First-principles data

According to r²SCAN, CaGa2S4 (Fddd, no. 70) has a gap slope with pressure of -3.8 meV/GPa, a calculated gap slope with log volume of 0.18 eV, a calculated least direct gap slope with log volume of 0.27 eV and a hydrostatic bulk modulus of 45.7 GPa.

According to r2SCAN+rVV10, Sr3Ga2Sb4 (C2/c, no. 15) has a gap slope with pressure of -24.5 meV/GPa, a calculated gap slope with log volume of 0.93 eV, a calculated least direct gap slope with log volume of 0.22 eV and a hydrostatic bulk modulus of 38.2 GPa.